Computed values

[HSE06 with spin-orbit coupling where it matters, at 300 K] Mg23ZnSb4As4N8 (Amm2), carriers: holes: density of states effective mass of holes calculated with the HSE06 hybrid functional = 0.51 m_0
[r²SCAN+rVV10] Co₂Hf₂SnTe (#115): total magnetic moment per atom = 0.0 μB/atom
[r²SCAN+rVV10] SnTe3 (P4/mmm), (001) surface: electron work function = 4.8 eV
[r2SCAN] AgAlLaO₆Ta (#216): total magnetic moment per atom = 0.0 μB/atom
[HSE06] hexagonal diamond Si (#194): hole Fermi surface complexity factor (HSE06) = 1.1, hole mass m_h along the lowest-mass direction with the HSE06 hybrid functional = 0.38 m_0, HSE06-calculated hole mass m_h along the highest-mass direction = 0.57 m_0, smallest HSE06-calculated vertical energy distance from the hole band to the next band near the VB edge = 0.03 eV, assured p-type complexity factor at the HSE06 level = 1.1, assured m*_DOS,h (HSE06) = 0.45 m_0
[HSE06] BiS₂ (#36): calculated direct band gap = 1.70 eV
[r²SCAN+U] AuInMn₂O₁₂Te₂ (#2): E_form = -1.4 eV atom⁻¹
[derived from HSE06, and from the study of self-trapping (r²SCAN+rVV10, with the carrier's self-interaction removed)] double perovskite BiBr₆Cs₂Na: calculated band gap minus the self-trapped hole level depth = 1.83 eV
[r²SCAN+rVV10] BiAlS3 (Pm): E_form = -0.8 eV atom⁻¹
[r2SCAN] PtSi2 (P21/c): E_form = -0.4 eV atom⁻¹
[r²SCAN+rVV10] Mg₄SeTe₃ (#155): volume = 39 Å3/atom
[r²SCAN+rVV10] CsFO₆W₂ (#5): volume = 16 Å3/atom
[r2SCAN] Ba₂O₅Sc₂ (#65): modulus of rigidity = 58 GPa, Young's modulus E = 148 GPa
[r2SCAN] Sr2TeSe (R-3m), (10-14) surface: ionization potential = 4.6 eV
[the study of a defect in HSE06 (with r²SCAN+rVV10's lattice and size correction)] Ag2ZnSiO4 (Pc), O vacancy: donor level below the CBM (HSE06) = 1.26 eV, depth of the deepest anion vacancy level from the nearest band edge (HSE06) = 0.99 eV
[r2SCAN] AlBMgO₅Zn (#26), (100) face: specific surface energy = 1.2 J m-2
[PBEsol] As₄CsLaRu₄ (#123): volume = 21 Å3/atom
[r2SCAN] BaAgIn4 (Cmcm): E_form = -0.4 eV atom⁻¹
[r2SCAN] Ti4Tc4Si7 (I4/mmm), (310) surface: specific surface energy = 1.9 J m-2
[r2SCAN] Co₈Fe₃Ge₄Ti (#221), (110) face (remark: on the TiFeCo4Ge2 side of (110), next to Co and Ti): final-state energy for NH₃ dissociation onto adjacent sites (r2SCAN) = -1.86 eV
[r²SCAN+rVV10] Li3BiO4 (P42/mnm): total magnetic moment per atom = 0.0 μB/atom
[r²SCAN+rVV10, without spin-orbit coupling, averaged at 300 K, over all directions] K2Bi(BO3)(CO3) (R-3m): average effective mass of holes = 2.44 m_0
[LDA] Al₃MoZr₂ (#194), compare: mixture: band gap calculated within the local density approximation = 0.00 eV
[r2SCAN] GdMoN₃ (#15), (110) face, another cut (remark: perhaps lowered by a distortion): specific surface energy = 1.3 J m-2